Computed values

crystal  space group  case  functional  result
Mg2AsI  R3m  at 2 GPa  HSE06@PBE  calculated band-gap energy 1.60 eV
tetragonal perovskite lead titanate  -  -  GW (G0W0 from PBE)  calculated band-gap energy 3.49 eV
AlBNP  #8  -  PBEsol  enthalpy of formation -0.41 eV per atom
CoCu  #187  +1.6% axial strain in the [11-20] direction  r2SCAN  near-Fermi-level density of states (DOS, window half-width ≈ 0.2 eV) 0.542 states/eV per atom; average Fermi velocity 5.185 10⁵ m/s; DOS spin polarization near E$_F$ -46.85 %; largest on-site spin moment 1.843 Bohr magnetons